Simulation summary

Calculations on an O atom (bonded to 2 In, 1 Ga and 1 Zn; 3.69 Å from the defect) at interstitial H (charge -1; as a hydroxyl; nearest metals Zn at 2.4 Å, Ga at 2.7 Å, In at 2.8 Å, In at 2.9 Å and Zn at 3.3 Å) in glassy InGaZnO₄ with DFT (r2SCAN) (remark: such values missed their lab check; a learned potential made the glass; metals trap two of the electrons, and in HSE06 such forms are almost never as stable as charge +1; includes a lasting rearrangement of the glass) yield a ¹⁷O quadrupolar coupling constant C_Q of -3.51 MHz and a quadrupolar asymmetry parameter η_Q of 0.21.

Calculations on an O atom (neighbours Zn at 1.90 Å (which has 4 O), Zn at 1.93 Å (4 O), In at 2.04 Å (4 O); 2.77 Å from the defect) at an O vacancy holding two H (charge 0; as two H on metals; the missing O was bonded to 3 In; nearest metals In at 2.0 Å, In at 2.3 Å, In at 2.8 Å, Zn at 3.5 Å and Zn at 3.6 Å) in amorphous InZnO_x (In/Zn = 1/5) with DFT (r2SCAN) (remark: such values missed their lab check; a learned potential made the glass) yield a ¹⁷O quadrupolar coupling constant C_Q of 4.73 MHz and a quadrupolar asymmetry parameter η_Q of 0.34.

With HSE06 on r2SCAN geometries, we obtain for an O atom (bonded to 3 In at 2.12 to 2.15 Å) in amorphous mixed oxide of indium, gallium and zinc in the atomic proportions 3:1:1 (defect-free, quenched sample 3) (remark: such values missed their lab check; a learned potential made the glass) a ¹⁷O quadrupolar coupling constant C_Q of 4.97 MHz.

With DFT (r2SCAN), we obtain for an O atom (bonded to 3 In; 2.81 Å from the defect) at interstitial H (charge -1; as a hydroxyl; nearest metals In at 2.5 Å, In at 2.6 Å, In at 2.8 Å, In at 2.8 Å and Zn at 3.4 Å) in amorphous In-Ga-Zn oxide (In:Ga:Zn = 10:1:1) (remark: such values missed their lab check; a learned potential made the glass; it may ionize in a larger cell; metals trap two of the electrons, and in HSE06 such forms are almost never as stable as charge +1) a ¹⁷O quadrupolar coupling constant C_Q of 4.99 MHz and a quadrupolar asymmetry parameter η_Q of 0.43.

With r2SCAN with semicore states, we obtain for an O atom (bonded to 2 In and 1 Ga at 1.81 to 2.15 Å) in amorphous mixed oxide of indium, gallium and zinc in the atomic proportions 4:1:1 (defect-free, quenched sample 2) (remark: such values missed their lab check; a learned potential made the glass) a ¹⁷O quadrupolar coupling constant C_Q of 5.82 MHz.

With DFT (r2SCAN), we obtain for an O atom (bonded to 2 In and 1 Ga; 3.25 Å from the defect) at an O vacancy holding two H (charge 0; as two H on metals; the missing O was bonded to 3 In; nearest metals In at 2.1 Å, In at 2.1 Å, In at 2.1 Å, Ga at 3.2 Å and Zn at 3.7 Å) in amorphous In-Ga-Zn oxide (In:Ga:Zn = 1:2:1) (remark: such values missed their lab check; a learned potential made the glass) a ¹⁷O quadrupolar coupling constant C_Q of 4.77 MHz and a quadrupolar asymmetry parameter η_Q of 0.27.

Calculations on an O atom (bonded to 3 Ga; 2.26 Å from the defect) at an O vacancy holding two H (charge +2; as one H on metal and a hydroxyl; the missing O was bonded to 1 In and 2 Ga; nearest metals Ga at 2.0 Å, In at 2.0 Å, Ga at 2.5 Å, Zn at 3.5 Å and Ga at 3.5 Å) in amorphous mixed oxide of indium, gallium and zinc in the atomic proportions 2:3:1 with LAK on r2SCAN geometries (remark: such values missed their lab check; a learned potential made the glass) yield a ¹⁷O quadrupolar coupling constant C_Q of 5.13 MHz.

With LAK on r2SCAN geometries, we obtain for an O atom (bonded to 3 Zn; 3.48 Å from the defect) at an O vacancy (charge 0; the missing O was bonded to 4 Zn; nearest metals Zn at 1.7 Å, Zn at 1.9 Å, Zn at 1.9 Å, Zn at 3.0 Å and In at 3.4 Å) in amorphous mixed oxide of indium, gallium and zinc in the atomic proportions 1:1:4 (remark: such values missed their lab check; a learned potential made the glass) a ¹⁷O quadrupolar coupling constant C_Q of 2.28 MHz.

With DFT (r2SCAN), we obtain for an O atom (bonded to 3 Ga at 1.84 to 1.99 Å) in amorphous Ga-Zn oxide (Ga:Zn = 2:1) (defect-free, quenched sample 1) (remark: such values missed their lab check; a learned potential made the glass) a ¹⁷O quadrupolar coupling constant C_Q of 6.71 MHz and a quadrupolar asymmetry parameter η_Q of 0.33.

With DFT (r2SCAN), we obtain for an O atom (bonded to 1 In and 3 Zn; 3.93 Å from the defect) at interstitial H (charge +1; as a hydroxyl; nearest metals Zn at 2.5 Å, Zn at 2.5 Å, Zn at 2.5 Å, In at 2.6 Å and In at 2.7 Å) in amorphous mixed oxide of indium, gallium and zinc in the atomic proportions 2:1:2 (remark: such values missed their lab check; a learned potential made the glass; the structure isn't a minimum in HSE06) a ¹⁷O quadrupolar coupling constant C_Q of -2.72 MHz and a quadrupolar asymmetry parameter η_Q of 0.06.

With DFT (r2SCAN), we obtain for an O atom (bonded to 3 In and 1 Ga at 1.87 to 2.30 Å) in amorphous InGaO_x (In/Ga = 1/1) (defect-free, quenched sample 1) (remark: such values missed their lab check; a learned potential made the glass) a ¹⁷O quadrupolar coupling constant C_Q of -1.78 MHz and a quadrupolar asymmetry parameter η_Q of 0.87.

With LAK on r2SCAN geometries, we obtain for an O atom (bonded to 1 In, 1 Ga and 1 Zn; 4.00 Å from the defect) at interstitial H (charge -1; as a hydroxyl; nearest metals Zn at 2.4 Å, Zn at 2.5 Å, In at 2.6 Å, In at 2.8 Å and In at 3.0 Å) in amorphous mixed oxide of indium, gallium and zinc in the atomic proportions 2:1:1 (remark: such values missed their lab check; a learned potential made the glass; metals trap two of the electrons, and in HSE06 such forms are almost never as stable as charge +1) a ¹⁷O quadrupolar coupling constant C_Q of 4.43 MHz.